First-principles data

1. ordered Ge4.5Si12.5P (Cm), short dopant–dopant distance: r2SCAN meta-GGA d_min(P–P) 2.958 Å
2. Si7P (R-3m), far pair: r2SCAN meta-GGA d_min(P–P) 4.467 Å